Simulation summary

Compound & Space group & System & Method & Mean distance to the nearest neighbour [Å] & Distance between the film's outermost nuclei [Å] & Shortest distance between two atoms [Å] \\
\hline
tetragonal PdHf2 (110) & I4/mmm & 9.2 Å film & PBEsol & 2.760 & 6.817 & 2.719 \\
triclinic ReSb4 (010) & P-1 & 19.4 Å film & PBEsol & 2.631 & 17.41 & 2.544 \\